formula & symmetry & case & method & remark & ²³Na nuclear quadrupole coupling constant [MHz] & integrated spin magnetization in the atom's Voronoi volume [electrons] \\
\hline
wurtzite ZnO & P63mc & Li on Zn's site next to Na on Zn's site, charge -1, spin 1/2, about C1 symmetry, nucleus: Na with 4 O at 2.15 to 2.28 Å, part of the defect, 2.28 Å from the atom with the most spin & PBEsol on HSE06 geometries & - & 2.00 & 0.006 \\
quartz (SiO$_2$) & No. 154 & complex formed by a hafnium substitutional on silicon and a sodium interstitial ($\mathrm{Hf_{Si}}$–$\mathrm{Na_{i}}$), charge 0, spin 1/2, about C1 symmetry, nucleus: Na with 6 O at 2.12 to 2.47 Å, part of the defect, 3.2 Å from the atom with the most spin & PBEsol on HSE06 geometries & this charge is never the stable one & -5.08 & 0.010 \\